First-principles data

ordered Ga<sub>0.5</sub>Al<sub>0.5</sub>Sb<sub>0.5</sub>As<sub>0.5</sub> (No. 8) by DFT (LDA) (remark: doubtful: it includes the strain energy of another functional's geometry) → energy relative to the composition-weighted average of GaAlSb<sub>2</sub> and GaAlAs<sub>2</sub> in their Cm forms 12.00 meV per atom